formula & symmetry & method & remark & result \\
\hline
Al$_3$BP$_3$As & Pmm2, no. 25 & GGA-PBEsol & - & bulk modulus K 93 GPa \\
ScSbGa$_2$O$_6$ & Pcc2, no. 27 & DFT-LDA & doubtful: it includes the strain energy of another functional's geometry & formation energy referenced to the Pcca phases of ScGaO$_3$ and SbGaO$_3$ 15.27 meV atom⁻¹ \\